Computed values

- Fe6IrAl (C2/m): r²SCAN net magnetic moment 2.14 μB per atom
- Co3Si (Cmcm), (010)-oriented surface, 11.0 Å thick film: HSE06 (remark: doubtful: the cells may be in different spin or electronic states, so their differences needn't come from the stated change) net magnetic moment 1.22 μB per atom
- Mn2FeB2 (P4/mbm), (101)-oriented surface, 9.0 Å thick film: HSE06 net magnetic moment 1.58 μB per atom
- InFeGa (Cmcm): GGA-PBEsol net magnetic moment 0.05 μB per atom
- Ni5Ge (C2/m): r²SCAN net magnetic moment 0.30 μB per atom
- DyTlSe2 (R-3m): LDA net magnetic moment 1.25 μB per atom
- NiNbO4 (I4_1md), (110)-oriented surface, 9.3 Å thick film: HISS net magnetic moment 0.17 μB per atom
- BaSrCu6O8 (Immm): GGA-PBEsol net magnetic moment 0.05 μB per atom
- RuTlF6 (R-3m), (11-20)-oriented surface, 15.5 Å thick film: GGA-PBEsol net magnetic moment 0.38 μB per atom
- ErOs2Si2 (I4/mmm), (100)-oriented surface, 6.2 Å thick film: r²SCAN net magnetic moment 0.59 μB per atom
- CoPtNi2Al2 (P4mm), (110)-oriented surface, 8.0 Å thick film: GGA-PBEsol net magnetic moment 0.22 μB per atom
- FeCoNi3 (I4mm), (100) surface, 7.4 Å film: r²SCAN net magnetic moment 1.42 μB per atom
- HfFeRhAl (F-43m), (110)-oriented surface, 4.3 Å thick film: PBEsol+SOC net magnetic moment 0.25 μB per atom
- CoAu5 (P4/mmm), (101)-oriented surface, 11.1 Å thick film: GGA-PBEsol net magnetic moment 0.32 μB per atom
- Co6Al5Ge (Cmmm): HSE06 net magnetic moment 0.30 μB per atom
- IrNiCu2 (P4mm), (110)-oriented surface, 3.7 Å thick film: HSE12s net magnetic moment 0.63 μB per atom